Relaxed structures from a DFT study of these cases:
- phenylphosphonic acid adsorbed on methylated amorphous SiO2 (a model of SiOCH), with 2.8 Si-CH3 and 1.4 OH per nm²
- the reaction PhPO3H2 → C6H6O3P* + H* (by O-H scission, opening one of the surface's Si-O bonds; PhPO3H2 = phenylphosphonic acid) on methylated amorphous SiO2 (a model of SiOCH), with 2.8 Si-CH3 and 1.4 OH per nm²
- the reaction OH* + PhPO3H2 → C6H6O3P* + H2O (PhPO3H2 = phenylphosphonic acid) on methylated amorphous SiO2 (a model of SiOCH), with 2.8 Si-CH3 and 1.4 OH per nm²

They can include metastable forms and reference structures, such as a clean host or a free molecule. Learned potentials proposed many of the starting structures, and made any amorphous part.

A slab (C10H27O59PSi29), relaxed in r2SCAN+rVV10 with the first 34 atoms held:
126
Lattice="12.0481 0 0 -0.1842 12.0409 0 0 0 32.5" pbc="T T F"
H 6.495 8.504 6
H 1.397 2.37 6.221
H 5.891 4.253 6.189
H 11.44 11.547 6.236
O 0.269 11.59 6.618
O 0.771 2.226 6.933
O 8.161 3.645 7.092
H 10.634 4.226 7.212
Si 6.606 3.958 7.436
Si 6.571 8.685 7.449
Si 0.771 0.764 7.654
O 7.192 10.182 7.744
H 2.94 4.14 7.884
Si 9.444 3.98 8.027
O 5.941 2.668 8.148
O 7.549 7.546 8.092
O 5.076 8.57 8.086
O 2.237 0.405 8.21
O 6.488 5.182 8.481
O 9.145 0.083 8.704
O 11.695 0.874 8.784
O 9.067 5.368 8.81
O 3.884 10.753 8.875
O 9.703 2.679 8.951
Si 7.654 6.183 8.968
Si 7.948 10.878 9
Si 3.326 0.06 9.346
Si 10.2 1.178 9.301
Si 4.285 9.267 9.312
O 8.806 9.659 9.647
O 2.968 8.441 9.835
O 6.863 11.426 10.101
O 5.329 9.28 10.562
O 2.308 11.819 10.685
Si 3.017 4.294 9.329
O 3.03 5.889 9.469
O 4.477 1.16 9.66
Si 5.368 2.51 9.671
O 4.381 3.738 9.997
O 1.796 3.592 10.133
O 7.318 6.45 10.523
Si 2.849 7.023 10.575
O 6.531 2.619 10.817
O 10.322 1.084 10.903
Si 9.202 9.482 11.216
O 1.398 6.795 11.261
O 11.723 3.253 11.531
O 10.672 10.042 11.5
O 4.128 7.038 11.591
Si 1.292 3.313 11.65
O 9.028 7.963 11.717
Si 7.093 11.469 11.714
Si 10.461 2.331 11.928
O 9.036 3.158 11.86
Si 4.982 8.397 11.919
Si 7.581 2.41 12.041
Si 7.689 7.082 11.958
Si 2.004 0.294 12.131
O 7.939 0.844 12.069
O 8.158 10.337 12.097
O 1.973 1.931 12.198
O 0.32 11.834 12.355
O 6.419 7.955 12.511
O 1.684 4.583 12.608
Si 1.157 6.129 12.728
O 5.858 11.286 12.746
Si 11.417 10.625 12.813
O 4.042 9.239 12.921
O 7.994 5.972 13.067
O 2.79 11.599 13.196
O 11.708 6.124 13.346
O 0.246 9.371 13.33
O 10.741 1.833 13.421
H 4.457 4.289 13.446
O 7.067 2.76 13.539
O 1.934 7.195 13.695
H 9.239 3.9 13.763
O 10.377 11.273 13.888
Si 3.356 10.286 13.951
H 3.714 2.063 14.22
Si 1.139 8.481 14.349
Si 5.971 11.27 14.404
Si 10.316 0.731 14.536
C 4.079 4.164 14.454
O 9.154 4.277 14.648
Si 8.528 5.788 14.6
H 7.042 9.12 14.674
H 8.26 10.386 14.742
O 6.226 0.741 14.942
O 8.77 1.049 14.879
Si 7.372 1.897 14.931
C 3.665 2.913 14.889
H 4.254 6.246 14.942
Si 11.331 6.462 14.934
O 9.751 6.821 14.935
O 2.286 9.49 14.873
C 7.249 10.125 15.045
O 4.509 10.784 14.971
C 3.976 5.262 15.301
O 0.109 7.816 15.4
O 1.717 0.534 15.571
H 0.106 0.702 15.738
H 6.374 5.434 15.727
H 11.351 4.147 15.769
C 7.223 6.101 15.845
H 6.867 7.13 15.755
O 11.19 0.897 15.873
H 0.876 4.944 15.954
C 11.843 5.082 16.032
H 7.202 10.109 16.137
C 3.161 2.752 16.183
H 3.946 11.776 16.418
C 7.166 2.804 16.509
H 6.22 3.348 16.529
C 3.513 5.101 16.602
P 2.528 1.147 16.65
H 7.983 3.483 16.73
H 7.621 5.979 16.855
C 3.107 3.848 17.046
O 3.73 0.262 17.142
H 11.619 5.318 17.076
H 7.118 2.045 17.294
H 3.447 5.955 17.265
H 0.783 1.404 17.86
O 1.737 1.367 18.009
H 2.721 3.725 18.051

A slab (C10H27O59PSi29), relaxed in r2SCAN+rVV10 with the first 34 atoms held:
126
Lattice="12.0481 0 0 -0.1842 12.0409 0 0 0 32.5" pbc="T T F"
H 6.495 8.504 6
H 1.397 2.37 6.221
H 5.891 4.253 6.189
H 11.44 11.547 6.236
O 0.269 11.59 6.618
O 0.771 2.226 6.933
O 8.161 3.645 7.092
H 10.634 4.226 7.212
Si 6.606 3.958 7.436
Si 6.571 8.685 7.449
Si 0.771 0.764 7.654
O 7.192 10.182 7.744
H 2.94 4.14 7.884
Si 9.444 3.98 8.027
O 5.941 2.668 8.148
O 7.549 7.546 8.092
O 5.076 8.57 8.086
O 2.237 0.405 8.21
O 6.488 5.182 8.481
O 9.145 0.083 8.704
O 11.695 0.874 8.784
O 9.067 5.368 8.81
O 3.884 10.753 8.875
O 9.703 2.679 8.951
Si 7.654 6.183 8.968
Si 7.948 10.878 9
Si 3.326 0.06 9.346
Si 10.2 1.178 9.301
Si 4.285 9.267 9.312
O 8.806 9.659 9.647
O 2.968 8.441 9.835
O 6.863 11.426 10.101
O 5.329 9.28 10.562
O 2.308 11.819 10.685
Si 3.023 4.312 9.328
O 3.055 5.908 9.448
O 4.476 1.161 9.659
Si 5.367 2.512 9.67
O 4.377 3.737 9.994
O 1.793 3.66 10.163
O 7.307 6.472 10.513
Si 2.869 7.019 10.576
O 6.533 2.629 10.811
O 10.33 1.091 10.902
Si 9.214 9.486 11.212
O 1.433 6.74 11.285
O 11.729 3.263 11.549
O 10.687 10.045 11.476
O 4.147 7.034 11.586
Si 1.297 3.318 11.666
O 9.031 7.97 11.717
Si 7.105 11.471 11.711
Si 10.462 2.336 11.928
O 9.038 3.166 11.853
Si 7.684 7.096 11.947
Si 4.98 8.403 11.922
Si 7.583 2.416 12.032
Si 2.019 0.302 12.139
O 7.943 0.852 12.052
O 8.183 10.352 12.095
O 1.997 1.942 12.187
O 0.324 11.857 12.342
O 6.423 7.973 12.517
O 1.692 4.55 12.702
O 5.878 11.274 12.745
Si 1.161 6.119 12.764
Si 11.438 10.629 12.786
O 3.999 9.243 12.886
O 7.997 5.954 13.019
O 2.775 11.614 13.235
O 11.694 6.13 13.342
O 0.288 9.373 13.27
O 10.729 1.831 13.419
O 7.08 2.748 13.538
O 1.926 7.179 13.741
H 9.248 3.893 13.758
O 10.401 11.256 13.875
Si 3.36 10.283 13.959
H 2.739 3.625 14.221
Si 1.129 8.495 14.342
Si 5.978 11.237 14.403
Si 10.325 0.71 14.524
O 9.152 4.28 14.638
Si 8.487 5.773 14.564
H 7.059 9.116 14.745
H 8.289 10.373 14.701
O 8.757 0.973 14.841
O 6.202 0.736 14.932
Si 7.392 1.866 14.911
O 3.369 3.312 14.89
Si 11.28 6.499 14.919
O 9.688 6.825 14.924
O 2.269 9.503 14.878
O 4.539 10.727 14.951
C 7.289 10.137 15.055
O 1.673 1.44 15.354
H 6.214 5.454 15.404
O 0.04 7.872 15.36
H 0.09 1.075 15.736
H 11.471 4.173 15.716
C 7.079 6.046 15.71
H 6.791 7.099 15.688
H 4.68 1.172 15.758
O 11.172 0.913 15.866
P 2.764 2.261 15.923
C 11.81 5.155 16.047
H 0.853 5.151 16.115
H 7.28 10.175 16.147
O 4.045 1.512 16.425
C 7.232 2.769 16.496
H 6.33 3.381 16.518
H 8.099 3.389 16.708
H 7.332 5.793 16.74
H 11.436 5.322 17.06
H 3.839 4.631 17.204
H 7.135 2.017 17.283
C 2.27 3.167 17.381
H 0.592 1.884 17.796
C 2.983 4.3 17.782
C 1.159 2.751 18.114
C 2.581 5.014 18.901
C 0.767 3.464 19.24
H 3.128 5.899 19.201
C 1.473 4.595 19.631
H 11.95 3.14 19.805
H 1.157 5.155 20.502

A slab (C10H27O59PSi29), relaxed in r2SCAN+rVV10 with the first 34 atoms held:
126
Lattice="12.0481 0 0 -0.1842 12.0409 0 0 0 32.5" pbc="T T F"
H 6.495 8.504 6
H 1.397 2.37 6.221
H 5.891 4.253 6.189
H 11.44 11.547 6.236
O 0.269 11.59 6.618
O 0.771 2.226 6.933
O 8.161 3.645 7.092
H 10.634 4.226 7.212
Si 6.606 3.958 7.436
Si 6.571 8.685 7.449
Si 0.771 0.764 7.654
O 7.192 10.182 7.744
H 2.94 4.14 7.884
Si 9.444 3.98 8.027
O 5.941 2.668 8.148
O 7.549 7.546 8.092
O 5.076 8.57 8.086
O 2.237 0.405 8.21
O 6.488 5.182 8.481
O 9.145 0.083 8.704
O 11.695 0.874 8.784
O 9.067 5.368 8.81
O 3.884 10.753 8.875
O 9.703 2.679 8.951
Si 7.654 6.183 8.968
Si 7.948 10.878 9
Si 3.326 0.06 9.346
Si 10.2 1.178 9.301
Si 4.285 9.267 9.312
O 8.806 9.659 9.647
O 2.968 8.441 9.835
O 6.863 11.426 10.101
O 5.329 9.28 10.562
O 2.308 11.819 10.685
Si 3.019 4.298 9.331
O 3.022 5.892 9.478
O 4.474 1.162 9.663
Si 5.37 2.511 9.672
O 4.386 3.741 9.996
O 1.801 3.595 10.138
O 7.3 6.458 10.519
Si 2.845 7.027 10.584
O 6.529 2.615 10.827
O 10.327 1.084 10.903
Si 9.198 9.468 11.212
O 1.4 6.803 11.283
O 11.722 3.262 11.527
O 10.681 10.007 11.468
O 4.125 7.042 11.597
Si 1.29 3.322 11.653
O 9.006 7.956 11.722
Si 7.098 11.464 11.714
Si 10.468 2.333 11.924
O 9.045 3.158 11.852
Si 4.957 8.416 11.923
Si 7.594 2.405 12.041
Si 7.654 7.09 11.958
Si 1.992 0.298 12.124
O 7.949 0.839 12.07
O 8.174 10.341 12.094
O 1.957 1.932 12.2
O 0.302 11.837 12.32
O 6.395 7.976 12.519
O 1.673 4.586 12.619
Si 1.154 6.133 12.75
O 5.865 11.271 12.739
Si 11.426 10.603 12.769
O 3.97 9.27 12.87
O 7.936 5.971 13.065
H 4.49 3.216 13.256
O 0.286 9.372 13.28
O 2.725 11.633 13.259
O 10.762 1.825 13.417
O 11.701 6.138 13.357
O 7.116 2.756 13.548
O 1.935 7.187 13.73
H 9.213 3.934 13.759
O 10.375 11.238 13.846
H 4.649 5.564 13.993
Si 3.351 10.301 13.965
C 4.096 3.506 14.221
Si 1.14 8.493 14.342
Si 5.977 11.245 14.406
Si 10.347 0.688 14.497
O 9.161 4.323 14.642
C 4.193 4.824 14.642
Si 8.5 5.819 14.592
H 3.383 1.535 14.694
H 7.071 9.103 14.676
H 8.282 10.375 14.731
O 6.272 0.722 14.923
O 8.827 1.048 14.902
Si 7.408 1.875 14.932
Si 11.285 6.517 14.927
O 9.705 6.885 14.881
O 2.268 9.511 14.885
O 4.532 10.743 14.945
C 3.468 2.562 15.023
C 7.273 10.112 15.039
O 0.067 7.875 15.377
O 11.347 0.689 15.764
H 11.333 4.217 15.808
H 6.368 5.442 15.769
H 6.842 7.144 15.773
C 3.694 5.199 15.887
C 7.212 6.119 15.861
H 1.059 0.242 16.055
H 0.788 5.088 16.113
C 11.75 5.181 16.088
H 7.229 10.101 16.131
H 3.776 6.228 16.216
C 2.934 2.939 16.254
O 1.95 0.426 16.425
H 11.509 1.444 16.378
C 7.196 2.789 16.503
H 6.245 3.324 16.512
H 8.006 3.48 16.718
C 3.067 4.261 16.694
H 7.637 6.01 16.86
H 11.422 5.411 17.104
P 1.927 1.81 17.193
H 7.154 2.04 17.298
O 0.548 2.287 17.46
H 2.651 4.557 17.651
O 2.792 1.581 18.506
H 2.291 1.138 19.202

A slab (C10H27O59PSi29), relaxed in r2SCAN+rVV10 with the first 34 atoms held:
126
Lattice="12.0481 0 0 -0.1842 12.0409 0 0 0 32.5" pbc="T T F"
H 6.495 8.504 6
H 1.397 2.37 6.221
H 5.891 4.253 6.189
H 11.44 11.547 6.236
O 0.269 11.59 6.618
O 0.771 2.226 6.933
O 8.161 3.645 7.092
H 10.634 4.226 7.212
Si 6.606 3.958 7.436
Si 6.571 8.685 7.449
Si 0.771 0.764 7.654
O 7.192 10.182 7.744
H 2.94 4.14 7.884
Si 9.444 3.98 8.027
O 5.941 2.668 8.148
O 7.549 7.546 8.092
O 5.076 8.57 8.086
O 2.237 0.405 8.21
O 6.488 5.182 8.481
O 9.145 0.083 8.704
O 11.695 0.874 8.784
O 9.067 5.368 8.81
O 3.884 10.753 8.875
O 9.703 2.679 8.951
Si 7.654 6.183 8.968
Si 7.948 10.878 9
Si 3.326 0.06 9.346
Si 10.2 1.178 9.301
Si 4.285 9.267 9.312
O 8.806 9.659 9.647
O 2.968 8.441 9.835
O 6.863 11.426 10.101
O 5.329 9.28 10.562
O 2.308 11.819 10.685
Si 3.024 4.295 9.332
O 2.992 5.887 9.482
O 4.466 1.168 9.664
Si 5.371 2.514 9.673
O 4.398 3.754 9.986
O 1.826 3.56 10.15
O 7.298 6.466 10.512
Si 2.842 7.026 10.588
O 6.534 2.61 10.818
O 10.327 1.084 10.901
Si 9.199 9.475 11.214
O 1.402 6.797 11.302
O 11.723 3.257 11.507
O 10.671 10.03 11.499
O 4.131 7.035 11.585
Si 1.289 3.319 11.655
O 9.019 7.959 11.713
Si 7.102 11.468 11.712
Si 10.459 2.34 11.912
O 9.034 3.159 11.855
Si 7.672 7.084 11.949
Si 4.97 8.399 11.919
Si 7.581 2.4 12.043
Si 2.001 0.278 12.133
O 7.96 0.839 12.053
O 8.165 10.336 12.098
O 1.946 1.928 12.263
O 0.311 11.831 12.331
O 6.41 7.964 12.516
O 1.661 4.57 12.639
O 5.874 11.29 12.75
Si 1.143 6.124 12.765
Si 11.423 10.612 12.804
O 3.985 9.256 12.871
O 7.998 5.948 13.02
O 0.274 9.369 13.307
O 2.736 11.616 13.267
O 10.764 1.84 13.402
O 11.681 6.13 13.361
O 7.09 2.718 13.551
H 9.215 3.893 13.739
O 1.918 7.171 13.753
O 10.409 11.269 13.9
Si 3.354 10.274 13.967
H 2.002 2.227 14.189
Si 1.124 8.477 14.364
Si 5.987 11.224 14.408
Si 10.347 0.737 14.516
O 9.143 4.268 14.626
Si 8.471 5.76 14.571
H 7.095 9.092 14.675
H 8.296 10.376 14.726
O 8.793 0.998 14.865
Si 7.399 1.865 14.938
Si 11.269 6.481 14.942
O 9.675 6.806 14.949
O 2.269 9.49 14.891
O 4.541 10.72 14.946
O 6.243 0.7 14.984
O 4.172 3.413 14.951
C 7.291 10.102 15.037
O 1.925 2.167 15.158
H 6.203 5.379 15.375
O 0.038 7.852 15.387
H 6.709 7.056 15.619
H 0.094 1.311 15.711
C 7.035 6.016 15.685
O 11.247 0.965 15.834
H 11.344 4.173 15.783
H 4.697 1.012 15.921
P 3.3 2.644 15.851
H 0.829 5.026 16.027
C 11.79 5.126 16.061
H 7.25 10.093 16.129
O 3.928 1.322 16.445
C 7.244 2.771 16.52
H 6.339 3.378 16.525
H 8.107 3.396 16.732
H 3.79 5.294 16.738
H 7.272 5.807 16.729
H 11.524 5.347 17.098
H 7.153 2.023 17.311
C 2.719 3.522 17.292
C 3.121 4.846 17.464
H 1.531 1.903 18.076
C 1.843 2.933 18.206
C 2.64 5.582 18.54
H 2.942 6.615 18.665
C 1.366 3.672 19.278
C 1.762 4.996 19.443
H 0.68 3.217 19.982
H 1.381 5.572 20.279

A slab (C10H27O59PSi29), relaxed in r2SCAN+rVV10 with the first 34 atoms held:
126
Lattice="12.0481 0 0 -0.1842 12.0409 0 0 0 32.5" pbc="T T F"
H 6.495 8.504 6
H 1.397 2.37 6.221
H 5.891 4.253 6.189
H 11.44 11.547 6.236
O 0.269 11.59 6.618
O 0.771 2.226 6.933
O 8.161 3.645 7.092
H 10.634 4.226 7.212
Si 6.606 3.958 7.436
Si 6.571 8.685 7.449
Si 0.771 0.764 7.654
O 7.192 10.182 7.744
H 2.94 4.14 7.884
Si 9.444 3.98 8.027
O 5.941 2.668 8.148
O 7.549 7.546 8.092
O 5.076 8.57 8.086
O 2.237 0.405 8.21
O 6.488 5.182 8.481
O 9.145 0.083 8.704
O 11.695 0.874 8.784
O 9.067 5.368 8.81
O 3.884 10.753 8.875
O 9.703 2.679 8.951
Si 7.654 6.183 8.968
Si 7.948 10.878 9
Si 3.326 0.06 9.346
Si 10.2 1.178 9.301
Si 4.285 9.267 9.312
O 8.806 9.659 9.647
O 2.968 8.441 9.835
O 6.863 11.426 10.101
O 5.329 9.28 10.562
O 2.308 11.819 10.685
Si 3.015 4.299 9.329
O 3.025 5.893 9.473
O 4.475 1.161 9.663
Si 5.368 2.513 9.672
O 4.378 3.738 9.997
O 1.789 3.603 10.131
O 7.303 6.457 10.52
Si 2.842 7.026 10.579
O 6.528 2.625 10.822
O 10.32 1.08 10.902
Si 9.195 9.471 11.214
O 1.391 6.805 11.266
O 11.71 3.259 11.521
O 10.675 10.016 11.477
Si 1.277 3.328 11.645
O 4.119 7.038 11.597
O 9.006 7.959 11.724
Si 7.094 11.465 11.715
Si 10.462 2.325 11.927
O 9.039 3.152 11.869
Si 4.959 8.408 11.918
Si 7.581 2.406 12.044
Si 7.66 7.084 11.964
Si 1.992 0.31 12.119
O 7.94 0.842 12.057
O 8.173 10.345 12.098
O 1.953 1.942 12.19
O 0.303 11.846 12.31
O 6.394 7.968 12.518
O 1.654 4.592 12.611
Si 1.137 6.141 12.733
O 5.866 11.272 12.75
Si 11.442 10.605 12.767
O 3.966 9.271 12.858
H 4.573 4.439 13.102
O 7.954 5.968 13.067
O 11.684 6.154 13.336
O 0.322 9.381 13.253
O 2.726 11.652 13.263
O 10.772 1.805 13.411
O 7.082 2.742 13.547
H 9.232 3.928 13.724
O 1.926 7.191 13.711
H 4.203 2.078 13.765
Si 3.35 10.307 13.943
O 10.43 11.231 13.888
C 4.235 4.198 14.103
Si 1.143 8.491 14.337
Si 5.978 11.237 14.417
Si 10.33 0.69 14.502
C 4.018 2.876 14.472
O 9.178 4.294 14.616
Si 8.504 5.787 14.6
H 4.169 6.246 14.726
H 7.053 9.084 14.688
H 8.272 10.35 14.741
O 8.794 1.013 14.838
Si 7.397 1.866 14.929
Si 11.295 6.513 14.921
O 9.71 6.845 14.916
O 2.266 9.527 14.879
O 4.523 10.733 14.945
O 6.259 0.709 14.952
C 4.015 5.215 15.019
C 7.262 10.092 15.05
O 0.038 7.9 15.349
H 6.351 5.401 15.711
C 3.582 2.568 15.755
H 11.38 4.222 15.821
H 6.838 7.09 15.799
O 11.169 0.869 15.874
C 7.202 6.061 15.851
H 11.974 0.365 15.991
H 3.431 1.533 16.037
H 0.887 5.062 15.96
C 11.851 5.178 16.049
H 7.22 10.078 16.142
C 3.595 4.913 16.318
C 7.263 2.772 16.513
H 6.347 3.36 16.567
H 8.117 3.414 16.708
C 3.376 3.582 16.682
O 2.779 7.402 16.743
H 3.242 8.247 16.814
H 7.58 5.914 16.864
H 11.642 5.439 17.088
H 7.212 2.013 17.298
P 3.529 6.227 17.523
H 3.044 3.346 17.685
O 4.796 6.653 18.132
O 2.452 5.679 18.568
H 2.663 5.976 19.46

A slab (C10H25O58PSi29), relaxed in r2SCAN+rVV10 with the first 34 atoms held:
123
Lattice="12.0481 0 0 -0.1842 12.0409 0 0 0 32.5" pbc="T T F"
H 6.495 8.504 6
H 1.397 2.37 6.221
H 5.891 4.253 6.189
H 11.44 11.547 6.236
O 0.269 11.591 6.618
O 0.771 2.226 6.933
O 8.161 3.645 7.092
H 10.633 4.226 7.212
Si 6.606 3.958 7.436
Si 6.571 8.685 7.449
Si 0.771 0.764 7.654
O 7.192 10.182 7.744
H 2.94 4.14 7.884
Si 9.444 3.98 8.027
O 5.941 2.668 8.148
O 7.549 7.546 8.092
O 5.076 8.57 8.086
O 2.237 0.405 8.21
O 6.488 5.182 8.481
O 9.145 0.083 8.704
O 11.695 0.874 8.784
O 9.067 5.368 8.81
O 3.884 10.753 8.875
O 9.703 2.679 8.951
Si 7.654 6.183 8.968
Si 7.948 10.878 9.001
Si 3.326 0.06 9.347
Si 10.2 1.178 9.301
Si 4.285 9.267 9.312
O 8.806 9.659 9.647
O 2.968 8.441 9.835
O 6.863 11.426 10.101
O 5.329 9.28 10.562
O 2.308 11.819 10.685
Si 3.011 4.3 9.335
O 2.998 5.893 9.484
O 4.473 1.165 9.662
Si 5.366 2.516 9.67
O 4.382 3.746 9.989
O 1.799 3.6 10.159
O 7.306 6.465 10.516
Si 2.847 7.029 10.593
O 6.537 2.63 10.811
O 10.324 1.083 10.905
Si 9.216 9.474 11.203
O 1.409 6.81 11.317
O 10.712 9.995 11.425
O 11.727 3.25 11.557
O 4.136 7.038 11.59
Si 1.299 3.315 11.676
O 9.022 7.966 11.721
Si 7.104 11.461 11.714
Si 10.468 2.323 11.936
O 9.046 3.151 11.879
Si 4.967 8.411 11.923
Si 7.58 2.412 12.037
Si 7.672 7.096 11.952
Si 2.016 0.298 12.136
O 7.934 0.847 12.062
O 8.207 10.361 12.088
O 1.976 1.932 12.218
O 0.318 11.841 12.314
O 6.411 7.975 12.516
O 1.665 4.579 12.654
Si 11.455 10.591 12.726
O 5.883 11.246 12.747
Si 1.141 6.125 12.77
O 3.973 9.259 12.865
O 7.993 5.967 13.037
O 0.309 9.361 13.251
O 2.741 11.618 13.262
O 10.76 1.796 13.429
O 11.675 6.154 13.365
O 7.083 2.757 13.543
H 9.214 3.906 13.752
O 1.906 7.151 13.788
O 10.371 11.201 13.787
Si 3.356 10.287 13.969
Si 1.141 8.496 14.342
Si 10.29 0.632 14.442
Si 5.974 11.232 14.415
O 9.177 4.301 14.633
Si 8.486 5.784 14.58
H 7.05 9.101 14.74
H 8.287 10.347 14.725
O 8.769 0.977 14.828
O 6.224 0.72 14.922
Si 7.377 1.85 14.906
Si 11.275 6.526 14.939
O 2.282 9.482 14.879
O 9.683 6.839 14.962
O 4.543 10.703 14.952
C 7.281 10.117 15.063
H 6.216 5.457 15.432
O 0.003 7.94 15.368
C 7.082 6.049 15.731
H 6.791 7.101 15.709
O 11.192 0.718 15.794
H 11.439 4.236 15.808
H 0.88 5.155 16.091
C 11.837 5.209 16.091
H 7.264 10.14 16.155
H 11.134 9.643 16.307
C 7.26 2.757 16.495
H 6.374 3.39 16.525
O 10.652 10.423 16.63
H 8.14 3.358 16.708
H 7.34 5.799 16.761
O 0.963 11.479 16.76
P 11.57 11.709 16.854
H 11.519 5.429 17.112
H 7.148 2.005 17.28
H 9.101 0.387 17.796
C 11.167 0.342 18.399
C 9.808 0.599 18.591
H 1.082 0.411 19.25
C 0.031 0.614 19.416
C 9.366 1.122 19.796
H 8.311 1.318 19.947
C 11.631 1.141 20.621
C 10.278 1.394 20.812
H 0.291 1.355 21.413
H 9.932 1.804 21.753

A slab (C10H25O58PSi29), relaxed in r2SCAN+rVV10 with the first 34 atoms held:
123
Lattice="12.0481 0 0 -0.1842 12.0409 0 0 0 32.5" pbc="T T F"
H 6.495 8.504 6
H 1.397 2.37 6.221
H 5.891 4.253 6.189
H 11.44 11.547 6.236
O 0.269 11.59 6.618
O 0.771 2.226 6.933
O 8.161 3.645 7.092
H 10.634 4.226 7.212
Si 6.606 3.958 7.436
Si 6.571 8.685 7.449
Si 0.771 0.764 7.654
O 7.192 10.182 7.744
H 2.94 4.14 7.884
Si 9.444 3.98 8.027
O 5.941 2.668 8.148
O 7.549 7.546 8.092
O 5.076 8.57 8.086
O 2.237 0.405 8.21
O 6.488 5.182 8.481
O 9.145 0.083 8.704
O 11.695 0.874 8.784
O 9.067 5.368 8.81
O 3.884 10.753 8.875
O 9.703 2.679 8.951
Si 7.654 6.183 8.968
Si 7.948 10.878 9.001
Si 3.326 0.06 9.347
Si 10.2 1.178 9.301
Si 4.285 9.267 9.312
O 8.806 9.659 9.647
O 2.968 8.441 9.835
O 6.863 11.426 10.101
O 5.329 9.28 10.562
O 2.308 11.819 10.685
Si 3.01 4.303 9.328
O 3.02 5.899 9.451
O 4.479 1.16 9.658
Si 5.362 2.514 9.668
O 4.375 3.741 9.991
O 1.785 3.633 10.151
O 7.318 6.459 10.519
Si 2.86 7.019 10.572
O 6.534 2.629 10.81
O 10.326 1.091 10.905
Si 9.21 9.484 11.21
O 1.424 6.79 11.292
O 10.686 10.038 11.47
O 11.738 3.258 11.57
O 4.155 7.017 11.564
Si 1.314 3.319 11.673
O 9.035 7.97 11.717
Si 7.092 11.462 11.715
Si 10.469 2.338 11.927
O 9.039 3.157 11.865
Si 4.984 8.384 11.913
Si 7.578 2.412 12.032
Si 7.694 7.088 11.951
Si 2.024 0.304 12.143
O 7.93 0.845 12.067
O 8.185 10.354 12.096
O 2.007 1.936 12.17
O 0.329 11.837 12.321
O 6.427 7.959 12.512
O 1.703 4.578 12.653
O 5.868 11.252 12.748
Si 1.177 6.123 12.757
Si 11.452 10.615 12.768
O 3.998 9.192 12.904
O 8.027 5.964 13.037
O 2.804 11.57 13.183
O 0.276 9.356 13.28
O 10.727 1.818 13.426
O 11.717 6.136 13.363
O 7.078 2.756 13.539
O 1.947 7.187 13.741
H 9.216 3.881 13.754
Si 3.375 10.27 13.941
O 10.414 11.237 13.878
Si 1.134 8.483 14.339
Si 5.961 11.241 14.414
Si 10.28 0.683 14.473
O 9.17 4.271 14.637
Si 8.517 5.771 14.579
H 7.043 9.112 14.726
H 8.275 10.364 14.715
O 6.205 0.727 14.927
O 1.457 1.049 14.926
O 8.751 0.984 14.851
Si 7.36 1.859 14.907
Si 11.321 6.48 14.945
O 2.245 9.536 14.887
O 9.728 6.8 14.968
O 4.532 10.699 14.958
C 7.271 10.127 15.057
H 6.234 5.494 15.42
O 0.074 7.86 15.387
C 7.113 6.061 15.729
H 6.851 7.12 15.715
H 11.427 4.17 15.769
O 11.12 0.853 15.872
H 0.905 5.029 16.026
P 0.638 0.756 16.109
C 11.864 5.124 16.06
H 7.254 10.144 16.149
H 1.316 10.821 16.195
C 7.227 2.77 16.493
H 6.335 3.396 16.518
H 2.855 2.391 16.737
H 8.099 3.384 16.702
O 0.634 11.322 16.674
H 7.361 5.795 16.756
H 11.588 5.331 17.096
H 7.125 2.019 17.28
C 0.908 1.872 17.473
C 2.124 2.556 17.52
H 11.042 1.575 18.409
C 11.992 2.095 18.456
C 2.372 3.455 18.548
H 3.313 3.992 18.58
C 0.197 2.997 19.48
C 1.409 3.678 19.526
H 11.493 3.176 20.239
H 1.602 4.386 20.322
